crystal, symmetry, case, method, result
scheelite-type SrMoO₄, -, "point defect As_Mo, 1 out of 4", PBEsol+SOC, M_tot per cell 1 μ_B; largest single-site spin moment (m_max) 0.169 μ_B; largest single-atom μ_orb (magnitude) 0.000 μ_B
Hf₃Zr₄TiN₈, P3m1, "point defect C_N (site 2 of 8), doped with 4.17% carbon", r²SCAN, lattice constant a 3.146 angstrom; lattice parameter c 21.70 angstrom; average distance from the dopant site to its 6 nearest neighbors 2.269 angstrom; change in average atomic volume 0.331 %